First-principles data

Calculations on orthorhombic AsCo4Mg2P3 [#38] with GGA-PBEsol yield a mass per unit volume of 5.773 g/cm^3, a nearest-neighbor distance averaged over all atoms of 2.326 Å, a lattice parameter a of 5.365 Å, a unit-cell parameter b of 5.325 Å, a c lattice constant of 9.107 Å and an average distance between P and its 5 nearest neighbours of 2.199 Å.